| crystal | symmetry | method | calculated least direct gap [eV] | calculated band gap with spin-orbit coupling [eV] |
|---|---|---|---|---|
| MnInTaO6 | P42nm | HSE | 2.80 | 2.80 |